Task: estimate the LAK with a full core hole on r2SCAN geometries result for an O atom (neighbours In at 2.11 Å (which has 5 O), In at 2.12 Å (5 O), In at 2.13 Å (5 O); 2.81 Å from the defect) at an O vacancy (charge 0; the missing O was bonded to 1 In, 1 Ga and 1 Zn; nearest metals Ga at 1.7 Å, Zn at 1.8 Å, In at 2.4 Å, Zn at 3.2 Å and In at 3.4 Å) in amorphous-phase InGaZnO4 (remark: such values missed their lab check; a learned potential made the glass).
Answer: shift of the onset of the O K-edge absorption (relative to the same atom without the defect) 0.03 eV and shift of the centroid of the O K-edge absorption (relative to the same atom without the defect) 0.07 eV